DFT results

IrPtSi2 (P21/m, monoclinic) by MACE-MPA-0 (machine-learned potential) (remark: without LO-TO splitting) → highest Γ-point phonon frequency 409 cm⁻¹
GaAlAs2 (P-4m2, tetragonal), ε_biaxial = +2%, strain plane (001) by PBE → lattice parameter along the a axis 4.144 Å, unit-cell edge length c 5.649 Å
IrO2 (P42/mnm), (001) surface, 4.8 Å film by MACE-MPA-0 (machine-learned potential) → E_surf 2.1 J/m²
TiSi2-type titanium digermanide(010), 8.7 Å thick by PBE+rVV10L (remark: doubtful: it includes the strain energy of another functional's geometry) → E_surf 1.5 J/m²
zinc blende indium(III) antimonide(110), 7.0 Å thick by PBEsol → CBM depth below vacuum 4.4 eV [measured: electron affinity = 4.59 eV (single crystal, (110) face, photoelectric threshold minus gap)]
CoI2 (P-3m1), sheet, 2 layers by rev-vdW-DF2 → mean density of states in a window of roughly ±0.2 eV centred on E_F 0.862 states/eV per atom, degree of spin polarisation around E_F 98.23 %, maximum site-projected spin moment 0.900 μB
Ag2BiO3 (Pc), neutral Bi vacancy (site 2 of 2), 24-atom cell by PBE → net spin magnetisation per cell 0.971 μB, maximum site-projected spin moment 0.180 μB
alpha-silicon nitride, carbon on the nitrogen site (site 3 of 4), 1/16 substitution by PBE → net spin magnetisation per cell 1 μB, maximum site-projected spin moment 0.376 μB